Simulation summary

PET-OMAD-S (machine-learned potential) predicts that HfWTaC3 (space group P3m1) has a K0 of 298 GPa.

HSE06@PBE predicts that the rubidium indium sulfide RbInS2 (space group #122) (using the KInS2 cell parameters) has a calculated bandgap energy of 3.10 eV.